Computed values

1. the reaction C2H2* → 2 CH* on Ru(0001) precovered with 3.9 O per nm², 1.02 nm² cell: rev-vdW-DF2 (remark: this method missed its lab check on clean surfaces' barriers) transition-state energy relative to the adsorbed reactant 0.89 eV, reverse reaction barrier with respect to separately adsorbed products 0.86 eV, coverage-induced shift of the transition-state energy from its clean-surface value, both relative to the gas phase 0.61 eV
2. elementary step SiH2CH3* + * → CH3* + SiH2* on Mo(110): RPBE//rev-vdW-DF2 transition-state energy relative to the adsorbed reactant 1.31 eV